Calculated properties

Q: What does DFT (r2SCAN) give for CuAlO5As (space group P21/c)?
A: The magnetic moment is 0.0 μB per atom.

Q: What does DFT (r2SCAN) give for Ir5Rh3Fe2 (space group C2/m)?
A: The magnetic moment is 0.0 μB per atom.